First-principles data

Q: What does LAK give for a neutral N vacancy in TiMoN [P4/nmm] (24-atom cell)?
A: The DOS within ~0.4 eV of EF is 0.475 states/eV per atom.

Task: estimate the r2SCAN meta-GGA result for Mg6CoSn2 [P-62m, #189].
Answer: DOS within ~0.4 eV of EF 0.433 states/eV per atom

Task: estimate the r2SCAN meta-GGA result for BaGeP2 [I-42d, #122].
Answer: hole effective mass mh* harmonically averaged over directions 0.406 m0, GH 25.64 GPa, E_VRH 65.97 GPa, stiffness matrix element C11 113.2 GPa, stiffness matrix element C12 51.59 GPa and stiffness matrix element C13 30.70 GPa

Q: What does r2SCAN meta-GGA give for a neutral Ni-on-Co antisite (site 2 of 2) in WCo2Ni [I-4m2] (36-atom cell)?
A: The DOS within ~0.4 eV of EF is 0.744 states/eV per atom, the electron spin polarization in an energy window around EF is -10.81 %, the M_tot per cell is 19.43 μB and the max. atomic spin moment ms is 1.476 μB.